Simulation summary

[ωB97M-V//ωB97X-D3(BJ)] gas-phase dissociation WCl5(OMe2)⁺ → WCl5 + Me2O⁺ (remark: not checked against measurements; far from the other functionals): 0 K dissociation energy = 2.31 eV
[r²SCAN] β-silicon nitride, C_Si-B_Si, most stable configuration of each charge state (remark: the supercell may bias an open shell's anisotropy; not checked against measurements): biaxial strain coefficient of the formation energy, (001) plane, tensile strain positive, charge state q = 0 = 116 meV/%, minimum ∂E_form/∂ε over orientations, uniaxial tension along [100] with lateral relaxation, charge state 0 = -28 meV/%, strain sensitivity of the defect formation energy under [100] uniaxial tensile stress, signed maximum over orientations (q = 0) = 145 meV/%
[PBE0-D3(BJ) on r2SCAN+rVV10 geometries] amorphous SiOCN with 11 at.% H (Si₄₀O₄₀N₁₈C₁₀H₁₄ model), reaction Si-N + H2O → Si-OH + H-N of one molecule with one Si-N bond, attack at Si bearing 2 O and 2 N, on one 1.75 Å bond picked for its low-lying product, the leaving N shared by 3 Si at 125° and 126° to the bond (remark: not checked against measurements; the glass is a bond-switching model): ΔE(free molecule + empty glass → pre-reaction complex) = -0.64 eV
[rev-vdW-DF2] bare W(110) surface, ordered monolayer of the thiol C6H5F9S (R-SH → RS* + ½ H2, R = 1H,1H,2H,2H-perfluorohexyl), packing density 2.83 molecules/nm², 1 per supercell (remark: this kind of calculation missed its lab check; such tilts were far too large): tilt angle of the tails relative to the surface normal = 52 degrees
[r2SCAN with semicore states] amorphous InGaZnO_x (In/Ga/Zn molar ratio 10/1/1), O atom (bonded to 3 In at 2.10 to 2.13 Å), no defects, quench #4 (remark: such values missed their lab check; a learned potential made the glass): ¹⁷O NMR quadrupolar coupling parameter C_Q = 3.33 MHz
[r2SCAN with HSE06 band edges] corundum-type gallium(III) oxide, Si_O, using elemental reference phases for the atomic chemical potentials (remark: an unsure finite-size correction; not checked against measurements): midgap formation energy = 2.64 eV, thermodynamically stable charge state at EF = E_VBM + Eg/2 = 6 e
[LAK on r2SCAN geometries] amorphous form of InGaZnO₄, O atom (bonded to 2 In, 1 Ga and 1 Zn at 1.81 to 2.30 Å), no defects, quench #8 (remark: such values missed their lab check; a learned potential made the glass; the sign means little, as η is near 1): ¹⁷O NMR quadrupolar coupling parameter C_Q = -2.97 MHz
[DD-r2SCAN] monoclinic hafnia, Moᵢ, total magnetic moment 2 μB for q = +2 and 1 μB for q = +1, metastable configuration at q = +1 (remark: the host also self-traps holes; such values missed their lab check): luminescence band width at 0 K for capture of a hole by the defect with charge +1 = 0.50 eV